Compound, Symmetry, System, experimental value, Method, Remark, Result
PtSnTe2Cl2, R-3m, -, -, r2SCAN+rVV10, -, formation energy per atom -0.74 eV/atom
SmBi3O6, #146, -, -, "PBEsol, with HSE06's band energies", -, "product of the electron mobility and the 3/2 power of the relative DOS effective mass 86 cm²/Vs; electron mobility along the c axis of a tetragonal, trigonal or hexagonal crystal 10 cm²/Vs"
Sc2RuAl, #225, -, -, r2SCAN, -, middle principal plasma frequency normalised by the highest 1; solar absorptance of a flat surface 49 %; light transmittance τv of a layer of thickness 10 nm under daylight illumination 25 %; plasmonic FOM (−Re ε/Im ε) at 633 nm 0.00; reflectance R at λ = 633 nm 44 %; difference in reflectivity between polarization directions at a wavelength of 633 nm 0 points
HgPt3S4, P21/c, -, -, r2SCAN+rVV10, -, G 27 GPa; elastic modulus (E) 74 GPa
CuZnFe2S4, #121, -, -, r2SCAN, -, crystal density 4.11 g/cm3; atomisation energy per atom 3.93 eV/atom; DOS(EF) 0.626 per eV per atom
Ca2NiCuH6, #225, -, -, r2SCAN, -, energy width ΔE of the transparent range above the lowest plasmon resonance 0.14 eV; hyperbolic bandwidth 0.00 eV; chroma in the L*a*b* color space 5; perceptual lightness L* 69; CIELAB a* -4; b* 3
CoSi3, #204, -, -, r2SCAN, -, V/N 16.1 Å^3/atom
GaAl7N8, Cm, -, -, HSE06, -, formation energy per atom -1.39 eV/atom
γ-FeO(OH), #36, temperature: 300, "FeO(OH) (goethite, Pnma): thermal conductivity 2.91 W/(m K) (polycrystal, 298 K)", r2SCAN+rVV10, without scattering by spins, "maximum directional lattice thermal conductivity at 300 K from the Boltzmann transport equation with r2SCAN 17.59 W/mK; average LTC at 300 K excluding isotope scattering, from r2SCAN Boltzmann transport calculations 12.72 W/mK; r2SCAN phonon thermal conductivity in the a direction at 300 K from Boltzmann transport theory 17.59 W/mK; b-axis lattice thermal conductivity at 300 K from the Boltzmann transport equation with r2SCAN 5.49 W/mK; c-axis lattice thermal conductivity at 300 K from the Boltzmann transport equation with r2SCAN 14.97 W/mK"
SnBrF, Pnma, (019) surface, -, r2SCAN, -, surface energy per unit area 0.09 J m⁻²
Sr3LuBi3, #161, -, -, HSE06, -, calculated band gap 0.93 eV
NaSrMg, Imma, -, -, r2SCAN, -, formation energy per atom 0.01 eV/atom
Ru2ZnB2, #65, -, -, r2SCAN, -, G 100 GPa; elastic modulus (E) 260 GPa
NiCuAl3Ge, #160, spin-orbit: if heavy, -, r2SCAN, -, "electrical resistivity of a square nanowire 8 nm wide at 300 K (r2SCAN, with any SOC correction) 17.5 μΩ-cm"
HgNiAsO4, #2, -, -, r2SCAN+U, -, largest atomic magnetic moment 1.71 μ_B; Js 0.00 T; energy advantage of parallel spin alignment over the best alternative arrangement -6 meV per magnetic atom
CuBe2CrO4, P-3m1, temperature: 300, -, Boltzmann equation in r2SCAN+U, -, "mean phonon Γ/ω at 300 K (r2SCAN+U BTE) 0.34 %; coherence fraction κC/κL at 300 K (r2SCAN+U, BTE) 0.25 %"
ordered W0.5Mo0.5O2, #113, -, -, r2SCAN+U, -, G 91 GPa; elastic modulus (E) 241 GPa
PtAu2Al6, #71, "wavelength: 633, thickness: 10", -, "PBEsol, for the best-conducting or the mean polarisation", -, energy of the lowest-lying plasmon mode for the most conducting or the mean polarization 2.34 eV
Sc3Al5O12, #230, -, -, r2SCAN, -, crystal density 3.86 g/cm3; ΔE vs. competing phases 27 meV per atom; atomisation energy per atom 6.69 eV/atom
ZnTaNbO6, P42nm, -, -, "HSE06, of the electrons alone, at long wavelengths", -, double refraction 0.078; refractive index 2.225
POF3, #164, -, -, r2SCAN+rVV10, -, bulk elastic modulus 12 GPa
TiNi4H, #65, -, -, "a learned potential, quasi-harmonic to first order, on a structure that the potential relaxed and DFT didn't", -, "mean linear thermal expansivity at 300 K calculated with a machine-learned force field (MLFF) 12.1 ppm/K; mean linear thermal expansion coefficient from 300 to 1000 K predicted by a machine-learning potential 13.9 ppm/K; Grüneisen γ (300 K, ML potential) 1.95; αV KT (300 K, ML potential) 6.84 MPa/K; αa(300 K) from a machine-learned interatomic potential 10.0 ppm/K; coefficient of thermal expansion in the b direction at 300 K calculated with a machine learning interatomic potential 16.2 ppm/K"
HgZn4Si5As10, P1, -, -, r2SCANh, -, static dielectric constant 12.8
YGaC3, #191, -, -, r2SCAN, -, G 103 GPa; elastic modulus (E) 249 GPa